Computed values

Crystal; Symmetry; System; Theory; Result
Ga₃Al₂N₄P; Cm; ε_biax = -1% in the (010) plane; PBEsol; calculated VBM–CBM gap 0.53 eV
Pt8Ag; I4/mmm; on the lattice of Pt8Cu; PET-OMat-S (machine-learned potential); lowest zone-center optical phonon frequency (negative if imaginary) 94.80 1/cm
ScIr₂Ga; Fm3̄m; -; MS-B86bl; heat of formation -0.77 eV/atom
RbK₂TlCl₄; P2/m; -; r2SCAN; average electron effective mass 0.69 m₀